Simulation summary

formula, system, method, nearest W neighbor distance of the F solute [Å], F solute charge from Bader analysis [e], Voronoi cell volume of the F solute [Å3]
W (bcc) sigma-5 (310)[001] symmetric tilt boundary containing F, "most favorable segregation site, 1 solute per 0.79 nm²", r2SCAN meta-GGA, 2.11, -0.83, 12.8